{"compound": "orthorhombic CaSe₂O₅", "space_group": "Pbca, orthorhombic", "system": "missing O atom (v_{O}), 8c position, (x, y, z) = (0.24, 0.13, 0.77), growth chemical potentials minimizing the defect's E_form", "method": "r2SCAN with HSE06 band edges", "remark": "further charges may be stable", "E_f(q = +2, EF = E_VBM) [eV]": -1.68, "E_f(q = +1, EF = E_VBM) [eV]": -0.43, "E_f(q = 0, EF = E_VBM) [eV]": 1.08}
{"compound": "monoclinic BiScS₃", "space_group": "P2₁/m, monoclinic", "system": "Mg at the Sc position (Mg_{Sc}), at the chemical potential limit most favorable to the defect", "method": "r2SCAN+rVV10 with HSE06 band edges", "E_f(q = +1, EF = E_VBM) [eV]": 1.43, "E_f(q = 0, EF = E_VBM) [eV]": 1.09, "E_f(q = -1, EF = E_VBM) [eV]": 1.10}